Simulation summary

CsLiZnSe₂ (No. 119) was studied in r2SCAN+D3(BJ), where its volume equals 25.3 Å³ per atom.